Computed values

the gas-phase oxidative addition Ru(cod)(CO)2 + HCl → RuH(cod)Cl(CO)2, cod: 1,5-cyclooctadiene by PW6B95-D3(BJ) on a saddle from the learned potential OrbMol-v2 (remark: not checked against measurements; DFT didn't confirm this saddle) → electronic energy of the transition structure in step 2 of the 2-step singlet mechanism referenced to the isolated reactants -20.1 kJ/mol
ordered GeSe0.25S0.75 [P-1, #2], As_Se defect, alloy with ordered site occupancies by r2SCAN+rVV10 with HSE06 band edges (remark: this method missed its lab check) → most positive stable charge 0.00 e, lowest charge state that is stable -1 e
stepped Ir(211) with one Ir atom at a depth of 2.2 Å replaced by Sc by RPBE on rescaled rev-vdW-DF2 geometries (remark: the same calculation in rev-vdW-DF2 missed its lab check on pure metals) → Sc_Ir defect formation energy with chemical potentials from solid Sc and solid Ir -2.36 eV, impurity segregation energy, E(this site) − E(same site type 4.6 Å deep) -0.58 eV
one F atom on free-standing graphene with a six-atom hole (one ring) whose 6 rim atoms each carry one F by rev-vdW-DF2 on r2SCAN+rVV10 geometries (remark: barely checked against measurements) → atomic binding energy at the strongest binding site (free-atom reference, exothermic positive) 2.78 eV, deepest-site energy with respect to half a F2 molecule -1.60 eV, energy relative to an adatom on the pristine sheet, at its deepest site -0.89 eV
ordered Ga0.25Al0.75P [P-43m, #215], Sn_P defect, ordered alloy, at the chemical-potential limit that minimizes the defect formation energy, μ_Sn = 0 eV and μ_P = -1.05 eV referenced to the elements by r2SCAN with HSE06 band edges + a polaron self-interaction correction (remark: not checked against measurements) → formation energy at the VBM for charge state 0 2.25 eV
ligand-exchange pathway from BBr3 + Al(CH3)2Cl to BBr2Cl + Al(CH3)2Br in the gas phase by ωB97X-D3(BJ) → relative entropy ΔS of the singlet TS in step 1 of 2 at 298 K and 1 bar (separated reactants as zero) -172.3 J/(mol K), zero-point vibrational energy (ZPVE) of the transition state relative to the separated reactants for singlet step 1 of 2 2.0 kJ/mol
HfO2/Si(001), Si dangling bond (backed by two Si and one O) (charge 0; spin moment 1 μB; 0.5 Å into the Si from the interface; nearest its centre are Si at 0.0 Å, O at 1.7 Å and Si at 2.4 Å) in a stack by PBEsol on HSE06 geometries (remark: atoms' shifts narrowly missed their lab check; one small model of the interface) → mean defect-induced chemical shift of the silicon 2p binding energy (initial state, 2 atoms at 4.1 Å from the defect centre) 0.01 eV
reaction Al(N(CH3)2)3* → Al(N(CH3)2)2* + N(CH3)2* on Al/Ni-terminated NiAl(110) precovered with 3.0 (EtCp) per nm², surface cell area 1.64 nm² by RPBE//rev-vdW-DF2 (remark: the layer rearranges into a higher form than its reference, and a lower one may exist; it binds differently on the clean surface) → difference in gas-referenced transition-state energy between the covered and clean surfaces (covered − clean) 4.12 eV
α-cristobalite SiO2(101) with 4.9 single silanols per nm², band of the O-H stretch of weakly hydrogen-bonded OH bonded to Hf and Si (one mode per cell) at the reacting site after the step O-HfBr3* + H2S → O-HfBr2(SH)* + HBr (earlier: HfBr4 binds at O-H and loses Br as HBr), 1.6 nm² cell by HSE06-D3(BJ) (remark: such values missed their lab check in r2SCAN+rVV10; the product may have lower forms) → harmonic frequency 3694 cm^-1
clean Cu(111), surface Cu atom (bonded to 9 Cu, and to B of the adsorbate; level with the adsorbate-free surface's top heavy atom; one of 2 alike) beside the adsorbed product of the step BCl3 → BCl2* + Cl*, at a coverage of 1.14/nm² by PBEsol ΔSCF on r2SCAN+rVV10 geometries (remark: its lab check passed, but had no case like this; the product may have lower forms) → Cu 2p3/2 binding energy (referenced to the Fermi level, calibrated to one measured line) 932.95 eV, Cu 2p3/2 core-level shift with respect to the substrate line 0.14 eV
clean (0001)-oriented α-Al2O3 surface, surface Al atom (bonded to 3 O, and to C of the adsorbate; 0.5 Å above the adsorbate-free surface's top heavy atom) beside intact adsorbed C2H2, at a coverage of 0.73/nm² by r2SCAN ΔSCF on r2SCAN+rVV10 geometries → Al 2p3/2 core-level shift with respect to the substrate line -0.55 eV, Al 2p3/2 initial-state shift vs. the substrate line -0.87 eV, ΔBE_final(Al 2p3/2) vs. substrate peak 0.32 eV
zirconium diboride [P6/mmm, #191], Ta_Zr defect by PBEsol on r2SCAN geometries (remark: not checked against measurements; may not be converged with the cell's size) → solution energy of Ta relative to bulk Ta and bulk Zr 0.90 eV